RPBE//rev-vdW-DF2 predicts that NHN adsorbed on the N/Ti-terminated TiN(100) surface (remark: the same calculation in rev-vdW-DF2 missed its lab check) has a formation energy w.r.t. NH3(g) + H2(g) of 2.50 eV.
PBE0-D3(BJ)//ωB97X-D3(BJ) predicts that the gas-phase dissociative electron attachment e⁻ + Zn(allyl)Cl → Zn(allyl) + Cl⁻ (remark: not checked against measurements) has a minimum energy thermochemically required for the reaction at 0 K of 0.94 eV.
optB88-vdW//r²SCAN+rVV10 gives an inhibitor layer of phenol (bound by phenol → C6H5O* + ½ H2) on W(110) (clean surface) (1.48 nm² surface unit cell) (remark: r2SCAN+rVV10 missed its lab check on layers' densities and losses) a saturation coverage θ_sat (filled until no sites remain or further molecules gain over 2.0 eV less than the first) of 3.4 molecules per nm².
PBEsol predicts that face-centered cubic silver (r2SCAN lattice parameters and atomic positions) has a Sharvin conductance per unit area through the (001) plane of 0.851 ×10¹⁵ S/m², a Sharvin conductance per unit area through the (110) plane of 0.904 ×10¹⁵ S/m² and a Sharvin conductance per unit area through the (111) plane of 0.861 ×10¹⁵ S/m².
r²SCAN with a full core hole gives an O atom (of a hydroxyl; neighbours Ga at 2.01 Å (which has 4 O), Zn at 2.07 Å (4 O), In at 2.27 Å (5 O); H at 1.013 Å; 1.01 Å from the defect) at interstitial H (charge +1; as a hydroxyl; nearest metals Ga at 2.4 Å, In at 2.6 Å, In at 2.6 Å, Zn at 2.7 Å and Zn at 2.9 Å) in non-crystalline In–Ga–Zn oxide with [In]:[Ga]:[Zn] = 1:3:6 (convolved with a 1 eV broadening function, energies calibrated on the observed peak of ZnO) (remark: not checked against measurements; a learned potential made the glass) an O K-edge absorption cross section at the 1st of 2 peaks of 0.98 Mb and a σ_peak (O K-edge, 2nd of 2 peaks) of 1.57 Mb.
TASK on r²SCAN geometries gives GaN (P63mc) with Zn on 2.78% of the Ga sites (1.2×10²¹ cm⁻³) (periodic array of neutral dopants, at the undoped r2SCAN lattice, no spin-orbit coupling) (remark: not checked against measurements) an energy of the VBM above the Fermi level for the undoped host at the same hole concentration, assuming rigid bands of 0.164 eV and a DOS at the Fermi level in the rigid-band approximation (undoped host, same hole density) of 1.2e+22 per eV per cm³.
PBE0-D3(BJ)//ωB97X-D3(BJ) gives the gas-phase abstraction Ru(CH2CHCHCH2)(PhEt) + Cl → Ru(cyclo[C(CH2CH2)CHCHCHCHCH])(CH2CHCHCH2) + HCl (PhEt: ethylbenzene) (remark: the same calculation in ωB97M-V missed its lab check on activation energies; the saddle lies below the separated products) an activation enthalpy ΔH‡ at 298 K for the doublet pathway from isolated reactants of -34.9 kJ/mol.
HSE06 predicts that an O vacancy (charge +1; the missing O was bonded to 3 In and 1 Zn; nearest metals In at 1.9 Å, Zn at 2.2 Å, In at 2.3 Å, In at 2.4 Å and Ga at 3.3 Å) in non-crystalline In–Ga–Zn oxide with [In]:[Ga]:[Zn] = 2:1:1 (remark: not checked against measurements; a learned potential made the glass) has an energy of charge state q minus the mean energy of states q−1 and q+1 (q is never stable when positive) of 1.20 eV.
r²SCAN+rVV10 gives Si0.5Ge0.5(100)-(2×1), with one H on each dimer atom, after replacing 6.5 H per nm² by Br (1.23 nm² cell) (remark: from a provisional projection; one random arrangement of the alloy) a mean ICOHP of the intact back bonds to Ge, Si before the modification (surface Ge bonded to 1 Br of the added atoms) of -5.16 eV and a mean ICOHP of the intact back bonds to Ge, Si after the modification (surface Ge bonded to 1 Br of the added atoms) of -5.06 eV.
harmonic transition-state theory on rev-vdW-DF2 gives Al(CH3)2_ads + MoO2Cl2_ads → Al(CH3)2Cl_ads + MoO2Cl_ads over Mo(111) (remark: this method missed its lab check on barriers) a log10 of the reverse rate constant in s⁻¹ at 300 °C, per site at unit coverages of 7.4.
harmonic transition-state theory on rev-vdW-DF2 gives H loss from H2O* to give OH* and H* on the Al-terminated (100) facet of RuAl already carrying 20.5 O adatoms per nm² (1.07 nm² surface supercell) (remark: this method missed its lab check on clean surfaces' barriers; the surface itself rearranges; an adsorbed state may be short-lived; the layer rearranges into a higher form than its reference, and a lower one may exist; the layer has a lower arrangement that the search missed; the barrier may be too high, as the path starts above the reactants' lowest state; may include a further rebuilding of the surface) a log10 of the reverse rate constant in s⁻¹ at 300 °C, per site at unit coverages of -22.1.
transition-state theory on ωB97M-V//r²SCAN+rVV10 gives the reaction H(g) + H* → H2(g) (abstraction by a radical) at a surface C atom at a step's edge on bilayer-stepped 4H-SiC(0001):H surface (surface cell area 2.62 nm²) (remark: r2SCAN+rVV10 missed its lab check on barriers) a log10 of the gas-surface reaction rate in s⁻¹ per free site at a reactant gas pressure of 1 Torr and 1100 °C of 4.1, a log10 of the gas-surface reaction rate in s⁻¹ per free site at a reactant gas pressure of 1 Torr and 1350 °C of 4.3 and a log10 of the gas-surface reaction rate in s⁻¹ per free site at a reactant gas pressure of 1 Torr and 1600 °C of 4.5.
HSE06 on r²SCAN geometries gives an O atom (bonded to 1 In and 2 Ga; 3.86 Å from the defect) at interstitial H (charge -1; as a hydroxyl; nearest metals In at 2.5 Å, Zn at 2.6 Å, In at 2.6 Å, Ga at 2.8 Å and Zn at 2.8 Å) in a-InGaZnO4 obtained at a quenching rate of 3 K ps⁻¹ (remark: such values missed their lab check; a learned potential made the glass; it may ionize in a larger cell; metals trap two of the electrons, and in HSE06 such forms are almost never as stable as charge +1) a ¹⁷O quadrupolar coupling constant C_Q of 4.08 MHz.
r²SCAN-D4//PBE0-D3(BJ) predicts that the gas-phase reaction Cu(tfac) → Cu + tfac (tfac: trifluoroacetylacetonato) (remark: not checked against measurements) has a bond strength as the dissociation enthalpy at T = 298 K of 354.5 kJ/mol.
r²SCAN+rVV10 predicts that AlCl3 on the 2×1 Ge(100) surface, each dimer half SH- and half H-terminated, with the SH ends all on one side of the row (coverage 0.78 × 10¹⁴ cm⁻², molecular state) (remark: not checked against measurements) has an adsorption energy relative to ½ Al2Cl6 of -0.62 eV.
r²SCAN+rVV10 predicts that TiO2 in the rutile structure with Al on 2 of the Ti sites and 1 O site left vacant in 8 formula units (epitaxial (001) film at a biaxial strain of -2%, most stable of the arrangements tested, Cm phase, in the ideal rutile frame with a ≤ b) (remark: not checked against measurements) has a cell parameter a of 4.444 Å, a unit-cell dimension b of 4.444 Å, a c-axis lattice constant of 2.996 Å, a V/Z of 29.56 Å^3 and a largest absolute difference between a cell angle and 90° of 1.7 degrees.